{"compound": "HfSnPtS6", "space_group": "P3m1", "system": "neutral Pt_Sn defect, 36-atom cell, from the pure elements", "method": "LDA", "remark": "doubtful: it includes the strain energy of another functional's geometry", "formation energy E_f [eV]": -0.3}
{"compound": "HfTiGe", "space_group": "P4/nmm", "system": "neutral Ge-on-Ti antisite, 24-atom cell, from the pure elements", "method": "PBEsol", "formation energy E_f [eV]": 0.3}
{"compound": "ZrGa2Al", "space_group": "I-4m2", "system": "neutral Ga_Al defect, 36-atom cell, from the pure elements", "method": "r2SCAN", "formation energy E_f [eV]": 0.1}
{"compound": "HC2N3", "space_group": "Cmc21", "system": "neutral H vacancy, 48-atom cell, from the pure elements", "method": "PBEsol", "formation energy E_f [eV]": 2.4}
{"compound": "BaPdRhGe2", "space_group": "I-4m2", "system": "neutral Ge-on-Rh antisite, 25-atom cell, from the pure elements", "method": "HSE06", "remark": "doubtful: it includes the strain energy of another functional's geometry", "formation energy E_f [eV]": 1.9}
{"compound": "Ga4PAs3", "space_group": "P3m1", "system": "neutral P_Ga defect (site 6 of 8), 48-atom cell, from the pure elements", "method": "BEEF-vdW", "remark": "doubtful: it includes the strain energy of another functional's geometry", "formation energy E_f [eV]": 2.5}
{"compound": "AlPS4", "space_group": "C2/m", "system": "neutral Vac_S defect (3-fold site), 48-atom cell, from the pure elements", "method": "BLYP+D3", "remark": "doubtful: it includes the strain energy of another functional's geometry", "formation energy E_f [eV]": 1.4}
{"compound": "MgTi2Pd9", "space_group": "P4/mmm", "system": "neutral Pd_Mg defect, 48-atom cell, from the pure elements", "method": "SevenNet-l3i5 (machine-learned potential)", "formation energy E_f [eV]": 1.9}
{"compound": "Zn2Cr3GaSe8", "space_group": "R-3m", "system": "neutral Vac_Zn defect, 28-atom cell, from the pure elements", "method": "HSE06", "remark": "not the ground state; doubtful: it includes the strain energy of another functional's geometry", "formation energy E_f [eV]": 3.1}
{"compound": "PtAu4Ag", "space_group": "Cmc21", "system": "neutral Ag_Au defect (next to 3 Ag, 7 Au and 2 Pt), 36-atom cell, from the pure elements", "method": "HSE06", "remark": "doubtful: it includes the strain energy of another functional's geometry", "formation energy E_f [eV]": -0.1}
{"compound": "TaMoS3Te", "space_group": "Imm2", "system": "neutral Mo_Te defect, 24-atom cell, from the pure elements", "method": "r2SCAN", "remark": "doubtful: it includes the strain energy of another functional's geometry", "formation energy E_f [eV]": 2.4}
{"compound": "LaRh6Se8", "space_group": "R-3", "system": "neutral Se_Rh defect, 30-atom cell, from the pure elements", "method": "PBEsol", "formation energy E_f [eV]": 1.4}
{"compound": "Sc6AlN7", "space_group": "C2/m", "system": "neutral Vac_N defect (site 4 of 4), 42-atom cell, from the pure elements", "method": "PET-OMAD-S+D3(BJ) (machine-learned potential)", "formation energy E_f [eV]": 3.5}
{"compound": "Pd3NiSi4", "space_group": "Pm", "system": "neutral Vac_Si defect (site 3 of 4), 32-atom cell, from the pure elements", "method": "MS0", "remark": "doubtful: it includes the strain energy of another functional's geometry", "formation energy E_f [eV]": 0.8}
{"compound": "Ga3Al4N7", "space_group": "C2/m", "system": "neutral Al vacancy (site 1 of 2), 42-atom cell, from the pure elements", "method": "HSE06", "remark": "doubtful: it includes the strain energy of another functional's geometry", "formation energy E_f [eV]": 8.9}
{"compound": "La2Zn4InGa3", "space_group": "P-4m2", "system": "neutral Zn_i defect, 30-atom cell, from the pure elements", "method": "r2SCAN", "remark": "doubtful", "formation energy E_f [eV]": 2.2}
{"compound": "Mg3Y3PdAuCu", "space_group": "P3", "system": "neutral Vac_Y defect, 27-atom cell, from the pure elements", "method": "SCAN+rVV10", "remark": "doubtful: it includes the strain energy of another functional's geometry", "formation energy E_f [eV]": 3.2}
{"compound": "Cd2HgZn5S8", "space_group": "P1", "system": "neutral Zn vacancy (site 1 of 5), 32-atom cell, from the pure elements", "method": "PBEsol", "formation energy E_f [eV]": 3.9}
{"compound": "MoRu3Ni4", "space_group": "Cm", "system": "neutral Vac_Ru defect (next to 3 Mo, 3 Ni and 6 Ru), 24-atom cell, from the pure elements", "method": "HSE06", "remark": "doubtful: it includes the strain energy of another functional's geometry", "formation energy E_f [eV]": 1.8}
{"compound": "AcHgO6I", "space_group": "P312", "system": "neutral I interstitial, 27-atom cell, from the pure elements", "method": "BLYP", "remark": "doubtful: it includes the strain energy of another functional's geometry", "formation energy E_f [eV]": 4.2}
{"compound": "NbRhPtZn", "space_group": "I-4m2", "system": "neutral H_i defect, 32-atom cell, from the pure elements", "method": "HSE06", "remark": "doubtful: it includes the strain energy of another functional's geometry", "formation energy E_f [eV]": 0.7}
{"compound": "Pb8S4Se3Te", "space_group": "P-1", "system": "neutral Vac_Pb defect (site 3 of 4), 32-atom cell, from the pure elements", "method": "PET-OMat-S (machine-learned potential)", "formation energy E_f [eV]": 1.7}
{"compound": "TiCoAl4", "space_group": "Amm2", "system": "neutral Co vacancy, 36-atom cell, from the pure elements", "method": "PBEsol", "formation energy E_f [eV]": 1.5}
{"compound": "K3CuC4N4", "space_group": "R3c", "system": "neutral Vac_N defect (site 1 of 2), 24-atom cell, from the pure elements", "method": "SevenNet-0 (machine-learned potential)", "formation energy E_f [eV]": 5.4}
{"compound": "Pb7S5Se2", "space_group": "R-3m", "system": "neutral Vac_Pb defect (site 3 of 4), 42-atom cell, from the pure elements", "method": "HSE06", "remark": "doubtful: it includes the strain energy of another functional's geometry", "formation energy E_f [eV]": 2.6}
{"compound": "Zr2Ti3N5", "space_group": "Immm", "system": "neutral Ti vacancy (site 1 of 2), 50-atom cell, from the pure elements", "method": "PET-OMat-S (machine-learned potential)", "formation energy E_f [eV]": 2.5}
{"compound": "InGa4Al2P7", "space_group": "R3m", "system": "neutral Vac_P defect (site 1 of 7), 42-atom cell, from the pure elements", "method": "SevenNet-0+D3(BJ) (machine-learned potential)", "formation energy E_f [eV]": 2.0}
{"compound": "InGa3Al4As8", "space_group": "Pm", "system": "neutral Vac_In defect, 64-atom cell, from the pure elements", "method": "r2SCAN", "remark": "doubtful", "formation energy E_f [eV]": 3.5}
{"compound": "Cd2Sn3ZnO6", "space_group": "Cm", "system": "neutral Vac_O defect (next to 1 Cd, 2 Sn and 1 Zn), 24-atom cell, from the pure elements", "method": "HSE06+D3(BJ)", "remark": "doubtful: it includes the strain energy of another functional's geometry", "formation energy E_f [eV]": 3.5}
{"compound": "YBr3", "system": "neutral Vac_Br defect in a sheet, 32-atom cell, Br-rich", "method": "r2SCAN+rVV10", "remark": "doubtful: it includes the strain energy of another functional's geometry", "formation energy E_f [eV]": 4.8}
{"compound": "Hf2NbTe6", "system": "neutral Vac_Te defect (next to 3 Hf) in a sheet, 27-atom cell, from the pure elements", "method": "r2SCAN", "formation energy E_f [eV]": 2.3}
{"compound": "MgTi3C", "space_group": "Pm-3m", "system": "neutral Vac_C defect, 40-atom cell, from the pure elements", "method": "r2SCAN+D3(BJ)-ATM", "formation energy E_f [eV]": 3.2}